Formula & Symmetry & Case & Theory & Remark & Result \\
\hline
ZnTa2O6 & P42/mnm & +1.5% biaxial strain in the (100) plane & MACE-MPA-0 (machine-learned potential) & - & strain energy per atom 4.599 meV atom⁻¹; average in-plane normal stress (+ tensile, − compressive) 4.126 GPa \\
intermetallic MoPd & Pmma, No. 51 & (100) plane strained biaxially by +1.5% & EAM (force field) & - & strain energy per atom 4.797 meV atom⁻¹; average in-plane normal stress (+ tensile, − compressive) 3.036 GPa \\
NaLiZnO2 & P3m1 & -1.2% uniaxial strain along [0001] & MACE-MPA-0 (machine-learned potential) & - & strain energy per atom 0.542 meV atom⁻¹; σ_uniaxial (tensile > 0) -1.284 GPa \\
GeSb2S4 & R3m, No. 160 & (0001) plane strained biaxially by +0.8% & rev-vdW-DF2 & - & strain energy per atom 0.769 meV atom⁻¹; average in-plane normal stress (+ tensile, − compressive) 0.749 GPa \\
NiSeO3 & Pnma & -1.5% biaxial strain in the (001) plane & MACE-MPA-0 (machine-learned potential) & not the ground state & strain energy per atom 2.995 meV atom⁻¹; average in-plane normal stress (+ tensile, − compressive) -2.809 GPa \\
intermetallic MnCo7 & Fm-3m, No. 225 & (001) plane strained biaxially by -1% & SevenNet-l3i5 (machine-learned potential) & - & strain energy per atom 1.163 meV atom⁻¹; average in-plane normal stress (+ tensile, − compressive) -1.878 GPa \\
CrB-type NbB & Cmcm & -1% uniaxial strain along [100] & PET-OMAD-S (machine-learned potential) & - & strain energy per atom 1.199 meV atom⁻¹; σ_uniaxial (tensile > 0) -3.424 GPa \\
ordered Cd0.75Zn0.25Se0.625Te0.375 & P3m1, No. 156 & sheared by +1.5% between the [0001] and [1-100] axes & PBEsol & - & strain energy per atom 0.243 meV atom⁻¹; shear component of the stress tensor 0.193 GPa \\
ordered Sn0.5Si0.5O2 & P312, No. 149 & ε_biax = +3% in the (0001) plane, all other strains zero & PBEsol & - & strain energy per atom 17.59 meV atom⁻¹; average in-plane normal stress (+ tensile, − compressive) 4.785 GPa \\
PdSiTe & Pca2_1, No. 29 & (100) plane strained biaxially by +1% & SevenNet-l3i5 (machine-learned potential) & - & strain energy per atom 1.026 meV atom⁻¹; average in-plane normal stress (+ tensile, − compressive) 0.767 GPa \\
β-W & - & uniaxial [110] strain of -1.5% & PET-OMat-S (machine-learned potential) & - & strain energy per atom 3.388 meV atom⁻¹; σ_uniaxial (tensile > 0) -4.453 GPa \\
MgAg2SnSe4 (magnesium silver tin selenide) & I-42m, No. 121 & (110) plane strained biaxially by +1.5% & r²SCAN & - & strain energy per atom 2.799 meV atom⁻¹; average in-plane normal stress (+ tensile, − compressive) 1.120 GPa \\
In6N2P3Sb & Pm, No. 6 & (010) plane strained biaxially by +1% & PET-OMat-S (machine-learned potential) & - & strain energy per atom 1.825 meV atom⁻¹; average in-plane normal stress (+ tensile, − compressive) 1.202 GPa \\
Pt & R-3m, No. 166 & (0001) plane strained biaxially by +2% & PET-MAD-S 1.6 (machine-learned potential) & - & strain energy per atom 8.462 meV atom⁻¹; average in-plane normal stress (+ tensile, − compressive) 4.089 GPa \\
beta-CuCNS & R3m, No. 160 & (10-10) plane strained biaxially by -2% & PBEsol & - & strain energy per atom 6.561 meV atom⁻¹; average in-plane normal stress (+ tensile, − compressive) -2.938 GPa \\
Ga4AlBAs6 & P3m1, No. 156 & (11-20) plane strained biaxially by -2% & PBEsol & - & strain energy per atom 8.797 meV atom⁻¹; average in-plane normal stress (+ tensile, − compressive) -3.327 GPa \\
TaWMo4CuIr & Pmm2, No. 25 & ε_biax = +3% in the (010) plane, all other strains zero & MACE-MPA-0 (machine-learned potential) & - & strain energy per atom 47.68 meV atom⁻¹; average in-plane normal stress (+ tensile, − compressive) 14.80 GPa \\
CsAs4N3O6 & P6/mmm, No. 191 & sheared by +5.4% between the [1-100] and [11-20] axes & PBEsol & - & strain energy per atom 5.905 meV atom⁻¹; shear component of the stress tensor 1.984 GPa \\
C2H12Ga2N2 & P2_1/c, No. 14 & sheared by +0.75% between the [001] and [010] axes & rVV10 & - & strain energy per atom 0.023 meV atom⁻¹; shear component of the stress tensor 0.075 GPa \\
zinc-blende GaN & F-43m & -2.4% uniaxial strain along [110] & MACE-MPA-0 (machine-learned potential) & - & strain energy per atom 5.377 meV atom⁻¹; σ_uniaxial (tensile > 0) -6.190 GPa \\
TiNbN2 (titanium niobium nitride) & P4/mmm, No. 123 & (001) plane strained biaxially by -0.8% & PET-MAD-S 1.6 (machine-learned potential) & - & strain energy per atom 2.660 meV atom⁻¹; average in-plane normal stress (+ tensile, − compressive) -5.337 GPa \\
SrCaCu2As2 & P-3m1 & +1.5% uniaxial strain along [0001], other dimensions held & PET-OMAD-S (machine-learned potential) & - & strain energy per atom 1.150 meV atom⁻¹; σ_uniaxial (tensile > 0) 1.185 GPa \\
intermetallic Nb3MoRu2 & P4/mmm, No. 123 & (001) plane strained biaxially by +2% & BEEF-vdW & - & strain energy per atom 14.58 meV atom⁻¹; average in-plane normal stress (+ tensile, − compressive) 7.404 GPa \\
chalcopyrite CuGaS2 & I-42d & -2.4% biaxial strain in the (110) plane & PBEsol & - & strain energy per atom 11.97 meV atom⁻¹; average in-plane normal stress (+ tensile, − compressive) -4.029 GPa \\